Calculated properties

BEEF-vdW on rev-vdW-DF2 geometries predicts that an ordered monolayer of the phosphonic acid C12H24F3O3P (R-PO(OH)2 → RPO3H* + H*, R = 12,12,12-trifluorododecyl, H* on a surface anion) on clean GaN(10-10) (2.43 molecules/nm², 2 per cell) (remark: this kind of calculation missed its lab check; such changes were mostly too negative; protons moved, so the layer isn't quite the equation's product) has a ΔΦ (vacuum level shift, no band bending) of 1.14 eV.
HSE06 gives the (Mg_Al + Hf_Al) complex in corundum (Al2O3) (charge -1, spin 1/2, about C3 symmetry, nucleus: O with 3 Al at 1.83 to 1.96 Å and 1 Hf at 2.05 Å, 2.05 Å from the atom with the most spin, mean of 3 alike) a ¹⁷O Fermi contact term of 1.48 MHz, an axial component of the ¹⁷O hyperfine tensor, (A∥ − A_iso)/2 of -3.27 MHz, a ¹⁷O nuclear quadrupole coupling e²Qq/h of 2.64 MHz, an electric field gradient asymmetry parameter of 0.87, a local spin population from Voronoi analysis of 0.046 electrons and a p contribution to the site's PAW-sphere spin magnetisation of 0.007 electrons.
ωB97M-V/SMD//B3LYP-D4 with no outer waters predicts that [CeF5(OH)]²⁻(aq) (octahedral coordination, spin singlet) has a highest occupied orbital eigenvalue εH of -10.503 eV, an energy of the lowest unoccupied molecular orbital (which may be diffuse) of -0.192 eV, an implicit solvation energy of -812.2 kJ/mol and a dipole moment about the center of mass of 2.57 D.
r2SCAN+rVV10 predicts that the band of the symmetric Rh-F stretch of F bonded to three Rh (one mode per cell) at the reacting site before the step F* + H* → HF (earlier: HF dissociates at a bond to H) on clean Rh(111) surface (cell area 1.0 nm²) has an average bond length for the stretching mode of 2.223 Å and a bond-projected interatomic force constant in Cartesian coordinates of 2.6 eV/Å².
B3LYP-D4/C-PCM with no outer waters gives [Ag(C3H3N2)2]− in water (linear, singlet, ligand bound by 2 ring N; ligand, in any protonation state: pyrazole) a vibrational zero-point energy of 312.4 kJ/mol and a coordination number of silver of 2.
CCSD(T)//ωB97X-D3(BJ) predicts that the gas-phase ion-pair formation e⁻ + MnMe(CO)3 → Mn(CO)3⁺ + CH3⁻ + e⁻ (remark: not checked against measurements; some of this molecule's thresholds have a large triples correction; a ground state's spin is unsure) has a thermodynamic threshold (T = 0 K) of 9.03 eV.
PBEsol ΔSCF on HSE06 geometries gives an O atom (bonded to 4 Hf at 2.10 to 2.38 Å; 2.7 Å from the defect's centre; 4.2 Å into the amorphous HfO2 from the SiO2/HfO2 interface nearest the channel's lower face) at an O vacancy (charge 0; 4.8 Å into the amorphous HfO2 from the SiO2/HfO2 interface nearest the channel's upper face) in a stack of HfO2 on Si(110) with an interfacial SiO2 layer (remark: atoms' shifts narrowly missed their lab check; one small model of the interface; includes this model's interface dipole) a final-state contribution to the O 1s core-level shift, referenced to the mean line in the defect-free amorphous SiO2 on the channel's upper face of -1.36 eV.
r2SCAN ΔSCF gives a Zn atom (with a share of the trapped electrons; neighbours O at 1.93, 1.98 and 2.07 Å; nearest metal Zn at 2.43 Å; 1.5 Å from the defect) at an O vacancy (charge 0; the missing O was bonded to 1 In and 3 Zn; nearest metals Zn at 1.3 Å, Zn at 1.5 Å, Zn at 2.1 Å, In at 2.6 Å and In at 3.4 Å) in amorphous In-Zn oxide (In:Zn = 1:5) (remark: not checked against measurements; a learned potential made the glass; includes a lasting rearrangement of the glass) a Zn 2p binding energy relative to the average for zinc in the defect-free film of -0.23 eV.
r2SCAN with HSE06 band edges + a hydrogenic model with r2SCAN's band mass predicts that a Ge_Ga center in luzonite-type Ga0.75Al0.25As (atomically ordered alloy) (remark: this method missed its lab check) has an ε(0/+) − Ev of 1.66 eV and an Ec − ε(0/+) of 0.01 eV.
PBEsol on HSE06 geometries predicts that the (Ga_Sn + Ga_Sn) complex in rutile SnO2 (#136) (charge -1, spin 1/2, about Cs symmetry, nucleus: Ga with 6 O at 1.92 to 2.17 Å, part of the defect, 2.17 Å from the atom with the most spin) has a nuclear quadrupole coupling constant (NQCC) of gallium-69 of -8.36 MHz and a local spin population from Voronoi analysis of -0.006 electrons.
HSE06 predicts that the (Zn_Si + Sn_Si) complex in c-Si (ground-state structure at each charge state q) has a charge-state -1 relaxation volume, Fermi level pinned to the valence band edge of 13.3 Å^3, a relaxation volume for q = -1, EF at the CBM of 16.2 Å^3, a sensitivity of the defect formation energy to biaxial tensile strain in the (001) plane, charge state -1, electron chemical potential at the VBM of -102 meV/%, a strain derivative of the defect formation energy for uniaxial stress along [110] (tensile strain positive), charge state -1, EF at the VBM, minimum over defect orientations of -79 meV/% and a max. dE_f/dε over orientations (uniaxial stress ∥ [110], tensile ε > 0, q = -1, EF = E_VBM) of -17 meV/%.
ωB97X-D3(BJ) gives the vapor-phase ligand metathesis of Rh(CH2CHCH2)(CO)2 with SiCl(CH3)3 giving RhCl(CO)2 and Si(CH2CHCH2)(CH3)3 a singlet TS entropy with respect to the isolated reactants (step 1 of 2, 298 K, 1 bar) of -188.5 J/(mol K) and a ΔZPE‡ relative to separated reactants (singlet path, step 1 of 2) of 4.5 kJ/mol.
ωB97M(2) with measured sublimation enthalpies gives the reaction W(CO)6(g) + 6 HCOOH(g) → W(s) + 6 CO2(g) + 6 CO(g) + 6 H2(g) (remark: the same calculation in ωB97M-V missed its lab check) a reaction enthalpy at 298 K of 2.53 eV.
HSE06 predicts that a C vacancy near the SiO2 interface on both polar faces of 4H-SiC (model 3) (C-terminated (000-1) 4H-SiC/SiO2 interface 2, site 3.2 Å from it on the 4H-SiC side, bonded to 4 Si) (remark: one site in one model; includes a wider rearrangement of the stack; the carrier is trapped on other atoms nearby; involves a charge that breaks a bond of the interface's own; this method missed its lab check) has a spacing of the (q/q−1) and (q+1/q) charge transition levels, U_eff = ε(q/q−1) − ε(q+1/q), at q = -1 of -0.46 eV.
r2SCAN+rVV10//rev-vdW-DF2 predicts that the reaction Ni(CH3C(O)CHC(CH2)O)* → Ni* + CH3C(O)CHC(CH2)O* on Ni/Si-terminated NiSi(010) (axes b < a < c) (remark: this method puts whole depositions too far uphill) has a reaction energy with each species adsorbed separately of -0.96 eV.
HSE06 on r2SCAN+rVV10 geometries predicts that the monoclinic P21/c phase of HfO2 with 3.12% of the O atoms removed for charge compensation and 12.5% of the cations replaced by Y, layer by layer, in adjacent cation planes normal to the b axis of the ferroelectric phase (no external stress, supercell composition Hf28Y4O62) (remark: not checked against measurements) has a highest occupied electronic level measured from that of the polar Pca2_1 structure, with energies lined up at the anions of 0.02 eV and a conduction band minimum relative to that of the polar Pca21 phase (aligned at the anions) of -0.22 eV.
r2SCAN+rVV10 predicts that the reaction Ta-O-H* + LaCp3 → Ta-O-La(C5H5)2* + CpH (next cycle's ligand exchange; following O-H* + TaCl5 → O-TaCl4* + HCl and then O-TaCl4* + H2O → O-TaCl3(OH)* + HCl and then O-TaCl3(OH)* + H2O → O-TaCl2(OH)2* + HCl and then O-TaCl2(OH)2* + H2O → O-TaCl(OH)3* + HCl and then O-TaCl(OH)3* + H2O → O-Ta(OH)4* + HCl; the grafted Ta is bonded to one O and one OH of the surface) on hydroxylated α-cristobalite SiO2(101) (single silanols, 4.9 OH/nm²) (1.63 nm² supercell) has a top of the slab's occupied states referenced to vacuum before the step of -7.53 eV, a lowest unoccupied energy level of the starting slab with respect to vacuum of -1.79 eV, a post-reaction HOMO level of the slab relative to E_vac (any gaseous by-product removed) of -5.71 eV and an E_LUMO − E_vac of the slab after reaction, with any gaseous byproduct removed of -1.67 eV.
r2SCAN with half a core hole predicts that an O atom (neighbours Zn at 2.00 Å (which has 4 O), Zn at 2.03 Å (4 O), In at 2.18 Å (6 O), In at 2.40 Å (6 O)) in In-Ga-Zn oxide (amorphous, 5:1:6 metal atomic ratio) (quenched, defect-free, sample ID 6, 1 eV broadening applied, energy calibrant: measured ZnO peak) (remark: such values missed their lab check; a learned potential made the glass) has an O K-edge absorption onset at a cross section of 0.25 Mb of 531.42 eV, a normalized first moment of the O K-edge XAS spectrum over 528–548 eV of 538.16 eV, a location of the 1st of 3 maxima in the O K-edge absorption cross-section of 533.6 eV, an absorption peak position E_peak at the O K edge (peak 2 of 3) of 537.1 eV and an oxygen K-edge NEXAFS peak position (3rd peak out of 3) of 544.9 eV.
r2SCAN gives diffusion of the Ti vacancy along the Σ11 (113)[1-10] symmetric tilt grain boundary in rock-salt TiN (remark: not checked against measurements; not relaxed in its magnetic state) a defect segregation energy, E_seg, from the TiN bulk to the boundary (negative for attraction) of -0.40 eV.
transition-state theory with Eckart tunneling on ωB97M-V//ωB97X-D3(BJ) predicts that the gas-phase oxygen transfer Rh(hfac)(CO) + N2O → RhO(hfac)(CO) + N2 (hfac: hexafluoroacetylacetonate) (remark: this method missed its lab check on rates; needs a change of spin, so may be far slower; a far lower saddle may exist) has a log10 of the high-pressure-limit rate constant (cm³ molecule⁻¹ s⁻¹) for the singlet pathway at 100 °C of -21.2, a log10 of the high-pressure-limit rate constant (cm³ molecule⁻¹ s⁻¹) for the singlet pathway at 200 °C of -19.5, a log10 of the high-pressure-limit rate constant (cm³ molecule⁻¹ s⁻¹) for the singlet pathway at 300 °C of -18.4 and a log10 of the high-pressure-limit rate constant (cm³ molecule⁻¹ s⁻¹) for the singlet pathway at 400 °C of -17.6.
HSE06 on r2SCAN geometries predicts that a Ga atom (with a share of the trapped electrons; neighbours O at 1.92, 1.93 and 2.00 Å; H at 1.96 Å; nearest metal Ga at 2.49 Å; 1.47 Å from the defect) at an O vacancy holding one H (charge -1; as H on metal; the missing O was bonded to 2 Ga and 1 Zn; nearest metals Ga at 1.5 Å, Ga at 1.5 Å, Zn at 2.0 Å, Zn at 3.8 Å and In at 3.8 Å) in amorphous InGaZnO4 (remark: such values missed their lab check; a learned potential made the glass; metals trap two of the electrons, and in HSE06 such forms are almost never as stable as charge +1) has a C_Q(⁷¹Ga) of -17.2 MHz and a quadrupolar asymmetry parameter ηQ of 0.43.
r2SCAN+rVV10//rev-vdW-DF2 gives the reaction Al(EtCp)(CH3)* → Al(CH3)* + (EtCp)* on Al-terminated NiAl(100) (remark: this method puts whole depositions too far uphill; an adsorbate's ring lies on the surface, and has nearly left its metal) a reaction energy with each species adsorbed separately of -1.40 eV.
r2SCAN with semicore states gives a Zn atom (bonded to 4 O at 1.94 to 2.03 Å) in indium zinc oxide (amorphous, 1 In per 3 Zn) (defect-free, melt-quenched sample 7) (remark: such values missed their lab check; a learned potential made the glass) a ⁶⁷Zn NMR quadrupolar coupling parameter C_Q of -11.5 MHz.
a mean-field microkinetic model on rev-vdW-DF2 (worse than guessing on published processes) gives thermal ALD of TiSi2 on Si-terminated C54-TiSi2(111) from TiCl4, then SiH2Cl2 (doses: 10 Pa for 2 s then 100 Pa for 10 s, with 5 s purges) (remark: this model missed its lab check; some by-products' volatility is assumed; saturation is unsure, as dense layers rebuild the surface; no growth of TiSi2; that may be false, as this functional puts deposition too far uphill) a net Si GPC at 200 °C of 0.0086 atoms/nm².
r2SCAN+rVV10 predicts that the etch step (*Ge)2(*SiH)Ge• + FNO(g) → (*Ge)2(*SiH)GeF + NO(g) (the dangling bond taking F from FNO) on H-covered Si0.5Ge0.5(100) surface (2×1, 1 H on each dimer atom) (1.22 nm² surface cell) (remark: one random arrangement of the alloy) has a ΔE_ZPE (separated reactants → separated products) of -0.02 eV.
RPBE on r2SCAN geometries predicts that Cd diffusing by the vacancy mechanism in ScAl (#221) (on the Al sublattice, in a pair with one Al vacancy) (remark: the same calculation in r2SCAN missed its lab check; the whole cell distorts, so it may depend on the cell's size; an upper bound) has a Q at fixed vacancy concentration of 2.43 eV.
PBEsol predicts that adsorbed atomic O on the (110) surface of RuAl (Pm-3m) (unreconstructed, with the step along [1-11], on the vicinal (5 4 -1) surface with terraces 10.9 Å wide, one O per 10.3 Å of step, with O in the terrace's middle, bonded to 1 Al of the terrace and 2 Ru of the terrace) has a height h above the ideal (unrelaxed) terrace of 1.06 Å and a minimum O-Al distance of 1.81 Å.
r2SCAN+rVV10 gives the band of the C-H stretch of CH2 bonded to C and three Ru (the lower in wavenumber of 2 such; one mode per cell) at the reacting site after the step ZnEt* → Zn* + Et* (earlier: ZnEt2 dissociates at its bond to Et) on clean Ru(0001) surface (cell area 1.0 nm²) (remark: such values missed their lab check in r2SCAN+rVV10; the product may have lower forms) a harmonic vibrational wavenumber ν̃ of 2391 1/cm and a harmonic band position after H → D exchange of 1738 1/cm.
RPBE on r2SCAN geometries gives an Al_Si center in Ni3Si (#221) (chemical potentials bounded by the elemental phases or spontaneous vacancy formation, competing compounds not considered) (remark: not checked against measurements) a solution energy of Al under Ni-rich conditions, relative to bulk Al of -1.71 eV and a solution energy of Al under Si-rich conditions, relative to bulk Al of 0.00 eV.
PBEsol on r2SCAN+rVV10 geometries gives Mg-doped rock-salt BaO (2 Mg replacing Ba in 16 formula units) (unstressed Cm phase, single quasi-random configuration, pseudocubic frame with a ≤ b ≤ c) (remark: not checked against measurements) a mean Born effective charge Z*aa of Mg of 1.88 e, a mean Born charge of magnesium in the b direction of 1.88 e, a mean Born effective charge Z*cc of Mg of 1.90 e, a mean Born effective charge Z*aa of Ba of 2.70 e, a mean Born charge of barium in the b direction of 2.70 e and a mean Born effective charge Z*cc of Ba of 2.69 e.
LDA on r2SCAN+rVV10 geometries predicts that a shorted capacitor of wurtzite Al0.67Sc0.33N (0001) between Ti-ended TiN(111) electrodes (8 cation planes thick, ordered alloy with zigzag chains of the rarer cation, rock-salt TiN strained to fit the film, single domain, with Ga in place of all the outermost cations at its top interface, at the top electrode) (remark: the same calculation in r2SCAN+rVV10 missed its lab check; the electrode is strained by up to 5.6%; an interface reacted; carriers spilled into the film in r2SCAN+rVV10, so barriers and fields reflect a pinned band edge, not the interface; includes any change in the interface's bonding) has an electron barrier change ΔΦn upon polarization switching (away from the electrode minus toward it) of -1.12 eV.
r2SCAN gives the recoil ejection of Mg from the surface of (100) surface of MgO, initially bare, where 2.8 O per nm² are each replaced by 2 Cl (outward kick perpendicular to the surface on the Mg atom (1 Mg-O plus 3 Mg-Cl surface bonds, 0.40 Å below the top atom), 1.41 nm² supercell at 0 K) (remark: not checked against measurements) an unrelaxed removal energy of neutral Mg (all atoms fixed) of 9.84 eV.